Calculated properties

Formula	Space group	Theory	Result
Y4Sc3	I4/mmm	GGA-PBEsol	lowest Γ-point phonon frequency excluding acoustic modes (imaginary reported as negative) 53.09 1/cm
Bi1 Nb1 O6 Pb2	No. 12	MACE-MPA-0 (machine-learned potential)	E_form -1.79 eV per atom